At the G0W0@r2SCAN level, perovskite-type RbNbO3 [Amm2] (start: r²SCAN) shows a min. E$_g$^dir (G0W0, r2SCAN start) of 4.72 eV and a ΔE$_g$ (direct minus fundamental, G0W0 from r²SCAN) of 0.84 eV.
According to r²SCAN, CO$_2$Zr$_6$ [P$\bar{3}$1m, trigonal] has a heat of formation of -1.52 eV atom⁻¹.